Compound; Case; Method; Remark; Result
amorphous indium-gallium oxide (1:5 In:Ga); O atom (neighbours Ga at 1.88 Å (which has 5 O), In at 2.01 Å (4 O), In at 2.09 Å (6 O)), pristine, quenched model 7, 1 eV broadening, energies calibrated against the measured ZnO peak; r²SCAN with half a core hole; "such values missed their lab check; a learned potential made the glass"; "onset of the O K-edge absorption (where the cross-section reaches 0.25 Mb) 531.19 eV; centroid of the O K-edge absorption (over 528 to 548 eV) 538.86 eV; peak energy of the O K-edge absorption (1st of 3 peaks) 536.0 eV; peak energy of the O K-edge absorption (2nd of 3 peaks) 537.8 eV; peak energy of the O K-edge absorption (3rd of 3 peaks) 546.0 eV"
amorphous gallium-zinc oxide (1:1 Ga:Zn); "O atom (of a hydroxyl; neighbours Ga at 1.85 Å (which has 4 O), Ga at 1.88 Å (4 O); H at 1.028 Å; 1.03 Å from the defect) at interstitial H (charge +1; as a hydroxyl; nearest metals Ga at 2.4 Å, Ga at 2.5 Å, Ga at 2.5 Å, Zn at 2.6 Å and Zn at 2.7 Å), broadening = 1 eV, energy calibrated to expt. ZnO peak"; LAK with a full core hole on r²SCAN geometries; "such values missed their lab check; a learned potential made the glass"; "onset of the O K-edge absorption (where the cross-section reaches 0.25 Mb) 534.27 eV; centroid of the O K-edge absorption (over 528 to 548 eV) 539.76 eV; peak energy of the O K-edge absorption (1st of 2 peaks) 535.7 eV; peak energy of the O K-edge absorption (2nd of 2 peaks) 540.0 eV"